First-principles data

Within r2SCAN meta-GGA, a defect pair of substitutional C on the Al site and interstitial H in sapphire (aluminium oxide) (charge +2, C1 symmetry, local vibrational mode: the highest of 6, mainly a stretch of O-H) (remark: may depend on the cell's size and k-points; rough, as the stretch pulls hard on its neighbours) is found to have an ω_harm of 2884 cm⁻¹, a harmonic wavenumber with deuterium substituted for the hydrogen atom of the defect of 2107 cm⁻¹ and a harmonic vibrational frequency with ¹⁸O substituted for ¹⁶O at an O site 1.01 Å from the defect H atom of 2874 cm⁻¹.

A defect pair of substitutional F on the O site and a missing O atom in monoclinic hafnium dioxide [P21/c, monoclinic] (charge -1, on the O site with 4 Hf at 2.14 to 2.25 Å and the O site with 3 Hf at 2.04 to 2.14 Å) was studied in r2SCAN meta-GGA (remark: such values missed their lab check, which had only other elements; the frozen core may make Hf's shifts 10 to 20% too large), where its Hf 4f XPS binding energy shift from the pristine host (initial-state approximation, one atom 4.8 Å away from the defect center) equals -0.39 eV.

Within r2SCAN ΔSCF on r2SCAN+rVV10 geometries, an N atom (in C4H13N2Si; bonded to 2 C and Si) of reacted SiH(NMe2)3 (split into C4H13N2Si (on Al and N) and C2H6N (on Al)) on clean AlN(10-10) surface (coverage 1.08 per nm²) (remark: not checked against measurements; other products may be lower) is found to have a ΔEB(N 1s) relative to gas-phase 3DMAS (N bound to 2 C and Si) of -0.24 eV, an initial-state term of the nitrogen 1s core-level shift (CLS), taking nitrogen bonded to 2 C and Si in an isolated SiH[N(CH₃)₂]₃ molecule as zero of 0.87 eV and a final-state (screening) part of the N 1s shift (relative to N bonded to 2 C and Si in gaseous SiH(NMe2)3) of -1.11 eV.

Within DFT (PBEsol), wurtzite AlN with Be on 16.7% of the cation sites and Sn on 16.7% of the cation sites (stress-free, one quasi-random Al32Be8Sn8N48 cell, single domain) (remark: not checked against measurements) is found to have a C11 of 335 GPa, a C12 of 123 GPa, a C13 of 102 GPa, a C33 of 324 GPa and a C44 of 95 GPa.

An O atom (bonded to 1 In, 1 Ga and 1 Zn; 2.75 Å from the defect) at an O vacancy holding one H (charge -1; as H on metal; the missing O was bonded to 1 In, 1 Ga and 1 Zn; nearest metals Ga at 1.8 Å, Zn at 2.1 Å, In at 2.3 Å, Zn at 2.9 Å and Zn at 3.2 Å) in a-InGaZnO4 (low density, 5.24 g/cc) was studied in HSE06 on r2SCAN geometries (remark: such values missed their lab check; a learned potential made the glass; it may ionize in a larger cell; metals trap two of the electrons, and in HSE06 such forms are almost never as stable as charge +1), where its electric quadrupole coupling constant C_Q of the O-17 nucleus equals 5.20 MHz.

Within RPBE//rev-vdW-DF2, the reaction Ru(EtCp)2* + O* → Ru(EtCp)* + cyclo[C(CH2CH3)(O)CHCHCHCH]* on Ru(0001) precovered with 5.0 O per nm² (1.59 nm² cell) (remark: DFT didn't follow the whole path) is found to have a barrier height from the separately adsorbed reactants of 2.43 eV.

Ti overlayer of adatoms on Al-terminated Al3Ti(110) (1.4 nm² cell) was studied in r2SCAN+rVV10//rev-vdW-DF2 (remark: not checked against measurements; lies above a mixture of thinner and denser layers in rev-vdW-DF2; the program warned about an electronic state), where its average formation energy per adsorbed species at 2.9 per square nanometre, referred to solid titanium equals 0.35 eV, its average formation energy per adsorbed species at 4.3 per square nanometre, referred to solid titanium equals 0.37 eV, its average formation energy per adsorbed species at 12.9 per square nanometre, referred to solid titanium equals 0.25 eV and its average formation energy per adsorbed species at 15.7 per square nanometre, referred to solid titanium equals 0.28 eV.

the gas-phase reaction MoO2Br2 + Si(OCH3)(OSiH3)3 → MoO2(CH3O)Br + SiBr(OSiH3)3 (second reactant: a molecular model of a methoxy group; surface modeled: silica) was studied in transition-state theory with Eckart tunneling on r2SCAN-D4//ωB97X-D3(BJ) (remark: not checked against measurements; part of the path wasn't followed, so the barrier may be higher), where its log10(k∞/cm³ molecule⁻¹ s⁻¹) at 100 °C equals -28.5, its log10(k∞/cm³ molecule⁻¹ s⁻¹) at 200 °C equals -26.2, its log10(k∞/cm³ molecule⁻¹ s⁻¹) at 300 °C equals -24.6 and its log10(k∞/cm³ molecule⁻¹ s⁻¹) at 400 °C equals -23.4.

the gas-phase dissociative electron attachment e⁻ + Hf(tBu)Cl3 → HfCl3 + tBu⁻ was studied in ωB97M-V//ωB97X-D3(BJ) (remark: not checked against measurements), where its 0 K thermochemical threshold energy equals 3.13 eV.

Within r2SCAN+rVV10//rev-vdW-DF2, the reaction CH2NH2* → CH2* + NH2* on Al-terminated γ-TiAl(110) (remark: the same calculation in rev-vdW-DF2 missed its lab check; the slab's lower magnetic state isn't used) is found to have a barrier height from the adsorbed reactant to the transition state of 0.82 eV.

Cl substituting for Ir at the metastable form of the coincidence interface of IrAl(110) with O-terminated α-quartz SiO2(0001) (substituting on the most compressed Ir site, one solute atom per 1.27 nm², matched at 10:6 surface cells, rotated by 0°, SiO2 strained by 1.4% and -0.6%) was studied in r2SCAN meta-GGA (remark: not checked against measurements; an idealized interface, with no sites tried inside the SiO2; the partner has distorted; the clean interface may be only metastable; the host has moments that may be an artifact; the solute relaxes over 1 Å off that site), where its E_seg relative to a substitutional site in bulk IrAl (negative if bound) equals -5.30 eV.

hexagonal Ca2Ni12As7 [P-6, hexagonal] (r2SCAN structure) was studied in DFT (PBEsol), where its (ρ₀λ)_a, constant mean free path equals 28.2 ×10⁻¹⁶ Ω m², its ρλ along the c axis at constant λ equals 10.1 ×10⁻¹⁶ Ω m² and its resistivity scaling figure of merit ρλ (constant-λ approximation, from orientation-averaged σ) equals 17.6 ×10⁻¹⁶ Ω m².